Computed values

When AgBa₂Pt₃Sn₄ (space group P-4m2, No. 115) is calculated with GGA-PBEsol, the E_form is -0.73 eV atom⁻¹.
When xenon tetrafluoride (space group I4/m, No. 87) is calculated with rVV10, the E_form is -0.77 eV atom⁻¹. Experiment gives XeF4 (solid, P21/c) a formation enthalpy of -261.5 kJ/mol (298 K).
We ran MS-B86bl on Ga₂Mn₂Yb (space group I4/mmm, No. 139) (remark: not the ground state) and found that its E_form is -0.24 eV atom⁻¹.
When Al₃As₂InP₂ (space group R3m, No. 160) is calculated with GGA-PBEsol, the E_form is -0.41 eV atom⁻¹.
When PdSnF6 (space group R-3m) is calculated with PET-MAD-S 1.6 (machine-learned potential), the E_form is -1.82 eV atom⁻¹.
We ran MACE-MPA-0 (machine-learned potential) on Mg3TaAu4 (space group P4/mmm) and found that its E_form is -0.42 eV atom⁻¹.
We ran r²SCAN on HfTa₄W₅ (space group P4/mmm, No. 123) and found that its E_form is -0.03 eV atom⁻¹.
We ran PET-OMat-S (machine-learned potential) on CoPd2PtGe8 (space group C2) and found that its E_form is -0.21 eV atom⁻¹.
We ran optB88-vdW on AuInSc₂ (space group P4/mmm, No. 123) and found that its E_form is -0.67 eV atom⁻¹.
We ran GGA-PBEsol on Ge₂O₆SnZr (space group P4/mmm, No. 123) and found that its E_form is -1.62 eV atom⁻¹.
We ran HSE on antifluorite Be₂Si and found that its E_form is 0.25 eV atom⁻¹.
When Al₄CuIr₅ (space group P4/mmm, No. 123) is calculated with DFT-LDA (remark: doubtful: it includes the strain energy of another functional's geometry), the E_form is -0.80 eV atom⁻¹.
When FeInNbRu (space group F-43m, No. 216) is calculated with r²SCAN, the E_form is -0.06 eV atom⁻¹.
When OSe₂Tl₆ (space group P-3m1, No. 164) is calculated with MS2 (remark: doubtful: it includes the strain energy of another functional's geometry), the E_form is -0.36 eV atom⁻¹.
We ran BEEF-vdW on V2Pd (space group Cmmm) and found that its E_form is -0.03 eV atom⁻¹.
We ran HSE06+D3(BJ) on Al₂Li₂Se₃Te (space group Pm, No. 6) (remark: doubtful: it includes the strain energy of another functional's geometry) and found that its E_form is -0.93 eV atom⁻¹.
We ran OFR2 on F₅GeSb (space group P1, No. 1) (remark: doubtful: it includes the strain energy of another functional's geometry) and found that its E_form is -2.12 eV atom⁻¹.
When Ag₄Al₅ (space group P-1, No. 2) is calculated with HSE, the E_form is -0.02 eV atom⁻¹.
When AuGaNiPd₃ (space group P-6m2, No. 187) is calculated with optPBE-vdW, the E_form is -0.17 eV atom⁻¹.
We ran rev-vdW-DF2 on NbS₆TiV (space group R3, No. 146) and found that its E_form is -1.22 eV atom⁻¹.
When Fe₂MnPd₅Pt₂ (space group P4/mmm, No. 123) is calculated with BEEF-vdW (remark: doubtful: it includes the strain energy of another functional's geometry), the E_form is -0.10 eV atom⁻¹.
We ran HSE on Nb₃Pt₂ (space group P6₃/mmc, No. 194) (remark: doubtful: it includes the strain energy of another functional's geometry) and found that its E_form is -0.06 eV atom⁻¹.
We ran r²SCAN on HgMn₃S₂Te₂ (space group R3m, No. 160) (remark: doubtful: it includes the strain energy of another functional's geometry) and found that its E_form is -0.62 eV atom⁻¹.
We ran HSE on CrMg₅Ni₂O₈ (space group P4/mmm, No. 123) (remark: doubtful: it includes the strain energy of another functional's geometry) and found that its E_form is -2.31 eV atom⁻¹.
When Al₄Co₃Ni (space group P4/mmm, No. 123) is calculated with MS-B86bl, the E_form is -0.64 eV atom⁻¹.
When PbHg5S2Te4 (space group P3m1) is calculated with PET-OMat-S (machine-learned potential), the E_form is -0.12 eV atom⁻¹.
We ran RPA@r²SCAN on MoNi₃ (space group Pmmn, No. 59) and found that its E_form is -0.06 eV atom⁻¹.
We ran DFT-LDA on CaGeTe2 (space group Fd-3m) (remark: doubtful: it includes the strain energy of another functional's geometry) and found that its E_form is -0.86 eV atom⁻¹.
When CsHgSbCl6 (space group P312) is calculated with SCAN, the E_form is -1.18 eV atom⁻¹.
When AgCuTi (space group P6/mmm, No. 191) is calculated with GGA-PBEsol, the E_form is 0.02 eV atom⁻¹.
We ran GGA-PBEsol on BePb₂SnTe₄ (space group C2/m, No. 12) and found that its E_form is -0.18 eV atom⁻¹.
We ran GGA-PBEsol on SnSb3 (space group R-3m) and found that its E_form is -0.02 eV atom⁻¹.